Calculated properties

Calculations on Nb10Ge7 [P-31m, no. 162] with r2SCAN meta-GGA yield a density of 8.39 g/cm³, an energy above competing phases of 8 meV/atom, a cohesive energy of 5.88 eV/atom and a states at Fermi level of 0.57 per eV per atom.
With r2SCAN meta-GGA, we obtain for Hf4PdAg [P4/mmm, no. 123] a density of 12.93 g/cm³, an energy above competing phases of 2 meV/atom, a cohesive energy of 5.71 eV/atom and a states at Fermi level of 0.60 per eV per atom.
With r2SCAN meta-GGA, we obtain for KMg2Cd2As3 [R-3m, no. 166] a density of 4.34 g/cm³, an energy above competing phases of -9 meV/atom and a cohesive energy of 2.48 eV/atom.
With r2SCAN meta-GGA, we obtain for CuPtAsS2 [Cmc21, no. 36] a density of 7.55 g/cm³, an energy above competing phases of -46 meV/atom and a cohesive energy of 4.15 eV/atom. As measured, CuPtAsS2 (daomanite, Ama2) has a density of 7.57 g/cm³.